Crystal; Space group; Case; Theory; Remark; Result
wurtzite GaN; P63mc; As on N's site next to Mn on Ga's site, in its lowest form at each charge; HSE06; not checked against measurements; "ΔV_rel (q = +1, EF = EV) 15.4 Å3; trace of the relaxation volume tensor for q = +1, EF at the CBM 21.5 Å3; biaxial strain coefficient of the formation energy ((001) plane, tensile strain positive) in charge state +1, Fermi energy at the valence-band maximum -387 meV/%; lowest slope of formation energy vs. tensile strain among defect orientations, uniaxial stress along [100], charge +1, Fermi level at the valence band maximum -179 meV/%; strain coefficient of the formation energy (tension positive) for uniaxial loading along [100] with free lateral relaxation, most positive over orientations, charge +1, Fermi level at EV -108 meV/%"
gaseous SnO(OH)2; -; name: dihydroxooxotin; binary-encounter-Bethe (BEB) theory on G0W0 levels//ωB97X-D3(BJ); this method missed its lab check; σ_max (total electron-impact ionization) 9.34 Å²
reaction NiCp(NO)* + H* → Ni(NO)* + CpH* on Ni/Si-terminated NiSi(010) (axes b < a < c); -; -; rev-vdW-DF2; "this method missed its lab check; the path may rise further; only an estimate, as no saddle converged"; barrier height from the separately adsorbed reactants 1.42 eV
the reaction CH3OH* → CH2OH* + H* on Ru(0001) precovered with 11.8 F per nm²; -; 1.02 nm² cell; rev-vdW-DF2; "this method missed its lab check on clean surfaces' barriers; the barrier may be too high, as the path starts above the reactants' lowest state"; "activation energy from the adsorbed reactant 1.45 eV; TS energy shift, covered minus clean surface, gas-referenced 0.12 eV"
loss of CH₃CH(CH₂)CH₃ from adsorbed Zr(CH₃CH(CH₂)CH₃)Cl₃, giving ZrCl₃* + CH₃CH(CH₂)CH₃* on Al-terminated D023-ZrAl₃(110); -; -; harmonic transition-state theory on r2SCAN+rVV10//rev-vdW-DF2; the same calculation in rev-vdW-DF2 missed its lab check on barriers; "log10 of the forward rate constant in s⁻¹ at 200 °C 7.9; log10 of the forward rate constant in s⁻¹ at 300 °C 9.0; log10 of the forward rate constant in s⁻¹ at 400 °C 9.7; log10 of the reverse rate constant in s⁻¹ at 300 °C, per site at unit coverages 11.9"
Ag; No. 225; isolated 1.19 nm thick (111) slab, 5 atomic layers thick, top surface covered by an ordered fluorine overlayer at 6.9 atoms nm⁻², T = 300 K, current ∥ [1-21]; r²SCAN; not checked against measurements; "width-normalised Sharvin conductance GSh/W 11.0 G₀/nm; Sharvin conductance per unit area 0.719 ×10¹⁵ S/m²; bulk-normalized ballistic conductance per area 0.829; (σ/τ)/(σ/τ)_bulk at equal constant τ 0.667; fraction of the adsorbate-free film's ballistic conductance along the same lattice direction 0.821"
monoclinic ZrO₂; No. 14; Se atom occupying an O lattice site (Se_O), charge +1, spin 1/2, on the O site with 3 Zr at a mean 2.09 Å, about C1 symmetry, nucleus: Zr with 6 O at 2.03 to 2.25 Å and 1 Se at 2.95 Å, 2.95 Å from the atom with the most spin; DD-PBE0 on HSE06 geometries; this charge is never the stable one; "⁹¹Zr quadrupole coupling constant CQ -47.5 MHz; spin-up minus spin-down electron count in the atom's Voronoi cell 0.028 electrons"
(0001)-oriented β-Si₃N₄ with 6.0 NH₂ and 6.0 NH surface species per nm²; -; band of the symmetric N-H stretch of weakly hydrogen-bonded NH2 bonded to Hf and Si (one mode per cell) at the reacting site after the step N-H* + HfCl4 → N-HfCl3* + HCl, 1.5 nm² supercell; r2SCAN+rVV10; "not checked against measurements; the product may have lower forms"; per-cell infrared absorption intensity for light polarized normal to the surface 0.0 km/mol
zircon-type ZrSiO₄; -; migration of the Br interstitial, path: the lowest for long-range travel along one line, charge +1; r²SCAN; "a rival form or path lies close; not checked against measurements"; "lowest principal value of the elastic dipole difference, saddle point minus orientation-averaged ground state (positive = expansive) -6.8 eV; ΔP2 (ΔP1 ≤ ΔP2 ≤ ΔP3), principal values of the saddle-point elastic dipole minus the orientation-averaged ground-state dipole, positive = expansive 0.3 eV; largest principal value of the saddle-point elastic dipole tensor relative to the orientationally averaged ground-state dipole tensor (positive for lattice expansion) 19.7 eV"
B-Nb₂O₅; No. 15; Au atom occupying a Nb lattice site (Au_Nb); HSE06; -; "distance between Au and its nearest neighbor O in the +4 charge state 1.90 angstrom; off-center distance of the Au dopant, charge state +4 0.39 angstrom; distance between Au and its nearest neighbor O in the +3 charge state 1.94 angstrom; off-center distance of the Au dopant, charge state +3 0.33 angstrom; distance between Au and its nearest neighbor O in the +2 charge state 1.96 angstrom; off-center distance of the Au dopant, charge state +2 0.27 angstrom"
amorphous InGaZnO4 with 6.9 OH per nm²; -; "band of the symmetric Si-Cl stretch of Cl bonded to Si (the 2nd highest in wavenumber of 3 such; one mode per cell) at the reacting site before the step O-Si(SiCl3)Cl2* + H2O → O-Si(SiCl3)Cl(OH)* + HCl (earlier: Si2Cl6 binds at O-H and loses Cl as HCl; SiCl3 = trichlorosilyl), 1.2 nm² cell"; PBEsol; "such values missed their lab check in r2SCAN+rVV10; one small patch, and a learned potential made the glass"; wave number (harmonic) 439 cm⁻¹
gas-phase dissociative ionization e⁻ + Co(allyl)(CO)2 → Co(allyl)(CO)⁺ + CO + 2 e⁻; -; -; CCSD(T)//ωB97X-D3(BJ); "not checked against measurements; some of this molecule's thresholds have a large triples correction"; thermodynamic threshold energy at 0 K 9.02 eV
clean GaP(001)-(2×4) mixed-dimer reconstruction; -; "reaction Sb(CH3)3(g) → Sb(CH3)2* + CH3* (dissociative adsorption; Sb(CH3)2 goes to the P atom and CH3 to the Ga atom) at the two atoms of one dimer (bare Ga and bare P), 2.36 nm² surface cell"; transition-state theory on RPBE//r2SCAN+rVV10; r2SCAN+rVV10 missed its lab check on barriers; "log10(r/s⁻¹) per free site from the gas at 1 Torr and 400 °C -9.3; log10(r/s⁻¹) per free site from the gas at 1 Torr and 550 °C -7.1; log10(r/s⁻¹) per free site from the gas at 1 Torr and 700 °C -5.6; common logarithm of the rate coefficient in s⁻¹ for reaction from the adsorbed state at T = 400 °C -1.3; common logarithm of the rate coefficient in s⁻¹ for reaction from the adsorbed state at T = 550 °C 1.3; common logarithm of the rate coefficient in s⁻¹ for reaction from the adsorbed state at T = 700 °C 3.0"
SiO₂(101) surface (α-cristobalite) bearing 4.9 OH/nm² as single silanols; -; "reaction O-H* + Co(iPr-amd)2 → O-Co(iPr-amd)* + HiPr-amd (first ligand exchange; iPr-amd = N,N'-diisopropylacetamidinato), surface cell area 1.63 nm²"; RPBE//r2SCAN+rVV10; "r2SCAN+rVV10 missed its lab check on barriers; a spin crossing wasn't calculated; its electronic state is in doubt"; Ea from the adsorbed state 0.49 eV
Mo vacancy near the interface of amorphous HfO₂ on monolayer MoS₂; -; monolayer MoS₂ side of interface 1, 3.0 Å in, site with 6 S neighbours; HISS; "one site in one model; one charge is only metastable; the carrier is trapped on other atoms nearby; not converged with the cell's size; the same calculation in HSE06 missed its lab check"; Et − EV (-2/-3, ML MoS₂) 2.19 eV
interstitial O near the interface of amorphous Al2O3 on amorphous InGaZn4O7; -; 0.7 Å into the amorphous Al2O3 from interface 1, bonded to 1 Al + 3 Zn at charge +1, bonded to 1 Al + 1 Ga + 1 Zn at charge -2; HSE06; "one site in one model; the defect moves or rebonds away from this site"; "M_tot (spin) for charge state 0 0.00 μB; d_min of the O atom (bond to Al, q = 0) 1.751 angstrom; IAO charge of the O atom, charge state 0 -0.98 e"